Calculated properties

PET-OMat-S (machine-learned potential) predicts that monoclinic Zn$_5$Mn$_2$ [C2/c] (remark: not the ground state) has a lowest optical phonon at the zone centre (negative if imaginary) of 84.19 cm⁻¹.
DFT-PBEsol predicts that tetragonal ordered TaW$_{0.5}$Mo$_{0.5}$ [P4mm] has a lowest optical phonon at the zone centre (negative if imaginary) of 121.6 cm⁻¹.
PET-MAD-S 1.6 (machine-learned potential) gives rhombohedral ZnCuIrSr [R3m] a lowest optical phonon at the zone centre (negative if imaginary) of 64.65 cm⁻¹.
PET-OMat-S (machine-learned potential) gives LaYCo2 [Amm2] a lowest optical phonon at the zone centre (negative if imaginary) of 79.03 cm⁻¹.
DFT-PBEsol predicts that tetragonal ordered IrIn$_{0.2}$Al$_{0.8}$ [P4/mmm] has a lowest optical phonon at the zone centre (negative if imaginary) of 49.26 cm⁻¹.
DFT-PBEsol predicts that monoclinic ZrScSr$_2$O$_6$ [P2$_1$/c] has a lowest optical phonon at the zone centre (negative if imaginary) of 83.78 cm⁻¹.
PET-OMat-S (machine-learned potential) predicts that trigonal Fe$_4$MoTa [P$\bar{3}$m1] has a lowest optical phonon at the zone centre (negative if imaginary) of 82.77 cm⁻¹.
PET-MAD-S 1.6 (machine-learned potential) gives tetragonal ordered Cd$_{0.2}$Zn$_{0.8}$S$_{0.2}$Se$_{0.8}$ [I$\bar{4}$m2] a lowest optical phonon at the zone centre (negative if imaginary) of 40.84 cm⁻¹.
DFT-PBEsol gives rhombohedral RhCsSe$_2$ [R3m] a lowest optical phonon at the zone centre (negative if imaginary) of 64.38 cm⁻¹.
PET-OMat-S (machine-learned potential) predicts that hexagonal ordered ZnW$_{0.5}$Mo$_{0.5}$N$_2$ [P$\bar{6}$m2] has a lowest optical phonon at the zone centre (negative if imaginary) of 27.95 cm⁻¹.
MACE-MPA-0+D3(BJ) (machine-learned potential) predicts that monoclinic ZrHf$_2$S$_2$Se$_4$ [C2/m] has a lowest optical phonon at the zone centre (negative if imaginary) of 45.23 cm⁻¹.
DFT-PBEsol gives PdNi2Si4 [R-3m] a lowest optical phonon at the zone centre (negative if imaginary) of 84.71 cm⁻¹.
MACE-MPA-0 (machine-learned potential) predicts that monoclinic Cu$_8$Pt$_2$Rh [C2/m] has a lowest optical phonon at the zone centre (negative if imaginary) of 85.21 cm⁻¹.
DFT-PBEsol gives monoclinic Ga$_2$Zn$_2$Mn$_3$ [C2/m] a lowest optical phonon at the zone centre (negative if imaginary) of 113.3 cm⁻¹.
DFT-PBEsol gives tetragonal CuPdTiHf [P4mm] a lowest optical phonon at the zone centre (negative if imaginary) of 117.0 cm⁻¹.
DFT-PBEsol predicts that orthorhombic Sr$_3$SSe$_2$ [Immm] has a lowest optical phonon at the zone centre (negative if imaginary) of 90.18 cm⁻¹, a mean electronic relative permittivity of 5.238 and a long-wavelength refractive index (mean over directions) of 2.289.